DFT results

| Compound | System | Method | Remark | Mean nearest-neighbour distance of magnesium [Å] | Deviation of the magnesium position from the ideal site [Å] | ⟨d_NN⟩ of the replaced atom in the pure host [Å] |
|---|---|---|---|---|---|---|
| F-43m AlP containing 7.6×10²⁰ cm⁻³ of Mg_Al defects (3.12% of Al sites) | ordered neutral dopants, r2SCAN lattice parameters of the pristine host, site symmetry -43m | r²SCAN | not checked against measurements | 2.486 | 0.00 | 2.372 |